Simulation summary

DFT-r2SCAN run on K₂ZnZrS₄ (space group Cm) finished: magnetization M = 0.00 μB/atom
DFT-PBEsol run on LiSr₃NbO₆ (space group R3̄c) finished: modulus of rigidity = 51 GPa, Young's modulus = 132 GPa
DFT-r2SCAN run on SrPd₃Be₂ (space group P6/mmm) finished: modulus of rigidity = 57 GPa, Young's modulus = 147 GPa
DFT-r2SCAN run on ZrRhAs (space group Pnma), (112) surface finished: surface energy = 1.72 J m⁻²
r2SCAN+rVV10 run on HoInS₂ (space group R3̄m) (remark: 4f moments left out) finished: magnetization M = 0.00 μB/atom
r2SCAN+rVV10 run on Sr₃Pt₂Sb₂Cl₂ (space group R3̄m) finished: magnetization M = 0.00 μB/atom
DFT-HSE06 run on SrSi₄O₉ (space group Ama2) finished: computed direct band gap = 6.66 eV
DFT-r2SCAN run on Sc₄AsSe₃ (space group I4/mmm) finished: formation energy per atom = -1.79 eV atom⁻¹